Simulation summary

Sc2GeSe4 (space group C2/m), (100) surface
functional: r2SCAN+rVV10
valence band maximum below the vacuum level: 5.12 eV